rVV10 gives Pt1 Se6 Sn1 V1 (space group Cm, #8) an atomic volume of 23 Å3/atom.
PBEsol predicts that Be1 Sn2 Te4 Zn1 (space group C2/m, #12) has a density of states within about 0.2 eV of the Fermi energy of 0.294 states/eV per atom.
TM predicts that Au1 Ir1 Sc4 (space group P4/mmm, #123) (remark: doubtful) has a magnetic moment per atom of 0.2 μ_B/atom.
PBEsol predicts that Bi2 F1 In1 O4 (space group C2/m, #12) has a bulk modulus B0 of 104 GPa.
PET-OMat-S+D3(BJ) (machine-learned potential) gives Ga1 In1 Li2 O4 (space group I-4, #82) (6 GPa) an atomic volume of 11 Å3/atom.
HLE17 predicts that NiAs-type MgSe (space group P63/mmc) has a calculated band gap Eg of 3.1 eV. Experimentally, MgSe (zinc blende, F-43m) has a band gap of 4.05 eV (300 K).
PBEsol+DMFT predicts that ScNi2Al (space group P4/mmm) has a highest long-lived on-site d-electron moment in the paramagnetic (PM) phase of 0.071 Bohr magnetons, a largest unscreened (instantaneous) d-shell local moment of 0.983 Bohr magnetons and a mass enhancement factor of 1.169.
PET-OMat-S (machine-learned potential) gives Ag1 Al3 Ti2 (space group Cmmm, #65) (+1.5% equibiaxial strain in (010)) a lowest optical-branch frequency at the BZ center (negative for an imaginary mode) of 87.62 cm^-1.
mBEEF predicts that As3 Cs2 K2 Mg4 Sb1 (space group I4mm, #107) (-1.5% equibiaxial strain in (001)) has an atomic volume of 31 Å3/atom.
PBEsol gives Ti2VW (space group Fm-3m) a bulk modulus B0 of 155 GPa.
DD-r2SCANH gives Cl1 Na1 O6 Ra2 (space group Fm-3m, #225) a calculated minimum vertical band gap of 3.869 eV.
LDA+U gives Br2 Dy1 H1 (space group P63/mmc, #194) a magnetic moment per atom of 1.2 μ_B/atom.
LDA gives Hf3 S2 Se2 Te2 (space group P3m1, #156) a density of states within about 0.2 eV of the Fermi energy of 0.250 states/eV per atom.
HSE06 predicts that TiGaN2 (space group R3m) has an atomic volume of 12 Å3/atom.
r2SCAN predicts that HfIrCu (space group Cmcm) (-2.25% biaxial strain in the (010) plane, other dimensions held) (remark: without LO-TO splitting) has a highest Γ-point phonon frequency of 264 cm^-1.
PET-OMAD-S (machine-learned potential) predicts that ZnCuSn2P3Sb (space group P1) has a bulk modulus B0 of 67 GPa.